{"formula": "ZrSn₂S₆ (zirconium tin sulfide)", "case": "2D sheet", "xc": "rSCAN", "CBM depth below vacuum [eV]": 5.7}
{"formula": "D022-TiGa₃ (100) surface", "case": "7.6 Å thick", "xc": "GGA-PBE", "vacuum work function [eV]": 4.3}
{"formula": "intermetallic FeCoNi₂ (110) surface", "sg": "Pmmm", "case": "6.0 Å thick", "xc": "GGA-PBE", "magnetization M [μ_B/atom]": 1.4}
{"formula": "CaZn2As2", "sg": "P-3m1", "case": "Mg substituting for Zn, 1 in 12", "xc": "r²SCAN", "lattice parameter a [angstrom]": 4.164, "lattice parameter c [angstrom]": 7.008, "mean dopant-site bond length (CN = 4) [angstrom]": 2.594, "ΔV_atom/V_atom [%]": 0.966}
{"formula": "ZrTiO₄ (zirconium titanium oxide)", "sg": "I4̄m2", "case": "(100) surface, 3.9 Å thick", "xc": "GGA-PBEsol", "ionization energy [eV]": 7.2}
{"formula": "alpha-GeSe", "sg": "Pnma", "case": "neutral Ge-on-Se antisite, 32-atom cell, Se-rich", "xc": "LDA", "remark": "doubtful: it includes the strain energy of another functional's geometry", "formation enthalpy [eV]": 2.4}
{"formula": "CuBiOTe (100) surface", "sg": "P4/nmm", "case": "6.0 Å thick", "xc": "r2SCAN+rVV10", "remark": "doubtful", "electronic DOS in a window of about ±0.2 eV centered on the Fermi energy [states/eV per atom]": 0.145}
{"formula": "LaLuTa2O8", "sg": "C2", "case": "Hf substituting for Ta (site 1 of 2), 1 in 4", "xc": "GGA-PBE", "cell spin magnetic moment [μ_B]": 0.969, "largest on-site spin moment [μ_B]": 0.164}